First-principles data

- Pca2_1 HfO2 (101) slab in vacuum (8 cation layers), polar c axis, coverage of 1 H2O per 36 Å² on each face: r2SCAN+rVV10 (remark: not checked against measurements; it may have no barrier to the lower form; only metastable) mean bond length of O bound to 3 cations (at the polarization's negative face) 2.09 Å, mean Bader charge of O bound to 3 cations (at the polarization's negative face) -1.30 e, mean bond length of OH bound to 1 cation (at the polarization's negative face) 1.94 Å, mean Bader charge of OH bound to 1 cation (at the polarization's negative face) -0.63 e